DFT results

CdTe (F-43m), O on Te's site at the intrinsic stacking fault on (111), charge 0
functional: HSE06 on r2SCAN geometries
remark: not checked against measurements
E<sub>seg</sub> at the site nearest the fault plane, negative for binding: -0.008 eV
ΔE<sub>seg</sub> (most favorable site near the fault, negative = segregation favored): -0.013 eV

IrAl (Pm-3m), Ge_Al at the (110) APB, R = 1/2[1-11], after in-plane sliding away from the ideal structure
functional: r²SCAN
remark: not checked against measurements; the reference site may not be converged
E<sub>seg</sub> at the site nearest the fault plane, negative for binding: -1.332 eV

I_Nb in NbSi<sub>2</sub>(10-12) (Si-terminated, site depth 0.7 Å), I does not stay on-site when relaxed
functional: BEEF-vdW on rescaled rev-vdW-DF2 geometries
remark: the same calculation in rev-vdW-DF2 missed its lab check on pure metals; a host atom moved far off its site; reference state: a host atom moved far off its site
impurity segregation energy, E(this site) − E(same site type 4.1 Å deep): -5.85 eV

molybdenum (Im-3m), substitutional Mg on the Mo site at the maximum of the generalized stacking fault energy (GSFE) curve for 1/2[1-11] slip on the (110) plane
functional: r²SCAN
remark: not checked against measurements
E<sub>seg</sub> at the site nearest the fault plane, negative for binding: -0.406 eV
change in fault energy per 1% of sites, estimated for a dilute random solid solution: -13.1 mJ/m²